Computed values

Sr<sub>2</sub>FeO<sub>3</sub>Br (space group P4/nmm), atomically thin sheet, 1 monolayer by r²SCAN+D3(BJ) (remark: doubtful) => WF 4.96 eV
VO2 (space group P-1), (010) surface, 10.0 Å film by DFT-PBEsol => WF 4.77 eV [experimental value: VO2 (P21/c): work function 4.81 eV]
ZnIn<sub>2</sub>S<sub>4</sub>, atomically thin sheet by DFT-PBEsol (remark: doubtful) => WF 4.26 eV
Rh2Co3 (space group R-3m), (10-11) surface, 6.7 Å film by DFT-r2SCAN => WF 4.53 eV
Ir<sub>2</sub>NiO<sub>6</sub> (space group P4<sub>2</sub>/mnm), (001)-oriented surface, slab thickness = 13.9 Å by DFT-r2SCAN (remark: doubtful) => WF 5.65 eV
HfNb<sub>2</sub>P (space group Cmcm), (010)-oriented surface, slab thickness = 9.8 Å by DFT-HSE06 => WF 3.74 eV
BaCd<sub>2</sub> (space group Imma), (110)-oriented surface, slab thickness = 4.4 Å by DFT-PBEsol => WF 1.83 eV
NbRu<sub>5</sub> (space group Cmmm), (100)-oriented surface, slab thickness = 5.7 Å by optB88-vdW => WF 4.56 eV